r2SCAN+D3(BJ) run on Cd2GeSe4Zn (Amm2, no. 38), 6 GPa finished: density of states N(E) averaged over approximately E_F ± 0.2 eV = 0.119 states/eV per atom
r²SCAN run on TiCo2 (Fd-3m), on the lattice of ZrCo2 (remark: doubtful) finished: magnetic moment per atom = 0.70 μB/atom
PET-OMat-S (machine-learned potential) run on Mn2CoAgSb2 (R3m) finished: compression modulus = 88 GPa
SevenNet-0+D3(BJ) (machine-learned potential) run on Ga2SSe (P-6m2, no. 187) finished: mean atomic volume = 23.2 Å3/atom
r²SCAN run on Au2In3Pd (Cmmm, no. 65), biaxial ε_∥ = -3%, (100) plane finished: mean atomic volume = 21.1 Å3/atom
PET-OMat-S+D3(BJ) (machine-learned potential) run on 1T-HfS2 (P-3m1) finished: mean atomic volume = 21.5 Å3/atom
PBE+D3(BJ) run on zirconium molybdate (ZrMo2O8) (P-3m1, no. 164), biaxial ε_∥ = -0.75%, (0001) plane finished: lattice constant a = 5.879 Å, c = 5.955 Å, ρ = 3.829 g/cm³, ⟨d_NN⟩ = 1.790 Å, shortest Zr nearest-neighbour distance = 2.079 Å, distance from Zr to its farthest first-shell neighbor = 2.079 Å; vs experiment: unstrained ZrMo2O8 (monoclinic, C2/c): density 4.771 g/cm³ (powder, X-ray density, X-ray diffraction)
GGA-PBE run on HfNbO4 (P-4m2) finished: mean atomic volume = 11.0 Å3/atom
PET-MAD-S 1.6 (machine-learned potential) run on Ti2W5 (Fmmm), -0.75% uniaxial strain along [001] finished: mean atomic volume = 16.0 Å3/atom
GGA-PBEsol run on CdSTe5Zn5 (P3m1, no. 156) (remark: doubtful: the gap is so narrow that the bands may be inverted) finished: m_e* = 0.10 m0
r²SCAN run on Cu7NiO8 (R-3m) finished: largest single-site spin moment (m_max) = 1.550 Bohr magnetons
r²SCAN run on Br6Cs2PbZn (Pmm2, no. 25), 2 GPa finished: mean atomic volume = 34.2 Å3/atom
r2SCAN+rVV10 run on CaCl2Cs2H2 (P4/mmm, no. 123) (remark: doubtful) finished: hole conductivity effective mass (directional harmonic mean) = 3.443 m0
PET-OMAD-S (machine-learned potential) run on tungsten disulfide (WS2), 2D sheet, +1.5% in-plane biaxial strain finished: lowest optical-branch frequency at the BZ center (negative for an imaginary mode) = 270.0 1/cm
GGA-PBEsol run on In2PAs (Pm) finished: lattice constant a = 7.327 Å, lattice parameter b = 4.231 Å, c = 10.37 Å, ρ = 5.200 g/cm³, ⟨d_NN⟩ = 2.574 Å, conventional unit-cell parameter β = 90.02 deg
GGA-PBEsol run on Cr2Tl (I4/mmm, no. 139), uniaxially strained by +1.5% along [001] finished: mean atomic volume = 14.7 Å3/atom
GGA-PBE run on corundum-type rhodium(III) oxide, biaxial ε_∥ = +1%, (0001) plane finished: lowest optical-branch frequency at the BZ center (negative for an imaginary mode) = 186.6 1/cm
MACE-MPA-0 (machine-learned potential) run on Cd2S3SeZn2 (P3m1, no. 156) finished: G_VRH = 19.92 GPa, polycrystalline Young's modulus (Hill) = 53.30 GPa, second-order elastic constant C11 = 80.95 GPa, second-order elastic constant C12 = 43.68 GPa, second-order elastic constant C13 = 34.62 GPa, second-order elastic constant C33 = 107.3 GPa
GGA-PBEsol run on vanadium disulfide (VS2), 2D sheet, -2.4% in-plane biaxial strain finished: ⟨d_NN⟩ = 2.317 Å, thickness between the outermost atoms = 3.009 Å, shortest V nearest-neighbour distance = 2.317 Å, distance from V to its farthest first-shell neighbor = 2.317 Å
PBE+U run on FeMn2O4 (Imm2, no. 44) finished: lattice constant a = 6.197 Å, lattice parameter b = 6.289 Å, c = 8.334 Å
GGA-PBEsol run on Al3As7Ga4 (Cm, no. 8), Cm atomic arrangement with 52% mixed pairs (remark: doubtful: it includes the strain energy of another functional's geometry) finished: formation energy per atom = -0.36 eV/atom
GGA-PBEsol run on LaScO3 (P3m1) finished: m_e* = 1.01 m0
r²SCAN run on GaN2Y (Cm, no. 8) finished: calculated energy band gap = 1.82 eV
LDA run on Pb8SeTe7 (C2/m) (remark: doubtful) finished: m_e* = 0.12 m0